DFT results

crystal	space group	method	remark	heat of formation [eV/atom]
Sr3CaCu2	P4/mmm	HSE06	-	0.04
Pd₃Au₃Cu₃In₂Sn	P1̄	LDA	doubtful: it includes the strain energy of another functional's geometry	-0.25